First-principles data

Q: What does r2SCAN+rVV10 on r2SCAN geometries give for one impact of a neutral 5 eV Cl atom on SiO2 (amorphous, 1.4 free OH/nm²) (impacting along the normal, with in-plane distances of 0.34 Å from O (0.6 Å below the surface top) and 1.46 Å from Si (1.2 Å below the surface top), at 0 K) (remark: not checked against measurements; one trajectory, not a mean; a learned potential made the glass)?
A: The residual energy change of the relaxed slab with the Cl and everything it emitted, at rest, versus the pristine slab and the isolated projectile is -0.77 eV.

Task: estimate the r2SCAN molecular dynamics result for the recoil ejection of HfF from the surface of initially bare amorphous HfO2, then with 0.8 HF per nm² added (E_recoil = 27.29 eV applied to HfF as a whole along the outward surface normal, 5 Hf-O surface bonds, Hf 2.00 Å below the topmost atom, 1.19 nm² cell, 0 K, single trajectory, desorbing fragment = kicked atoms and any ligands dragged along, minus those lost) (remark: a learned potential made the glass).
Answer: normal kinetic energy of the departing fragment at 220.3 fs 4.32 eV, normal kinetic energy of the departing fragment at 245.8 fs 3.16 eV and normal kinetic energy of the departing fragment at 272.8 fs 3.34 eV